Calculated properties

r²SCAN run on Zr₂WPd (P4/mmm, No. 123) (remark: metallic, and in good metals electrons carry most of the heat) finished: B/G = 2.96, longitudinal wave speed cL = 4.65 km/s, transverse wave speed cT = 2.24 km/s, average sound velocity = 2.52 km/s, Debye temperature = 283 K, minimum lattice thermal conductivity κ_min = 0.72 W/m-K
r²SCAN run on LaMgAu₂Ga₂ (P3̄m1, No. 164) finished: volume-normalized absorption cross section of a small nanosphere in water (400–700 nm) = 18 μm²/μm³, volume-normalized absorption cross section of a small nanosphere in water (700–1350 nm) = 6.1 μm²/μm³